Calculated properties

crystal	symmetry	case	method	result
B-Nb2O5	C2/c	Br on O's site, on the 4e site with 2 Nb neighbours at a mean 1.93 Å	r²SCAN	Bader charge of the Br atom (defect charge +7) 2.06 e; Bader charge of the Br atom (defect charge +1) -0.48 e
ordered Sc₀.₁₂₅Al₀.₈₇₅N	Cm, monoclinic	Br_N center, chemically ordered alloy, 2a site, 4 Al neighbors, mean bond length 1.94 Å	r²SCAN	Bader charge of the Br atom (defect charge +2) -0.95 e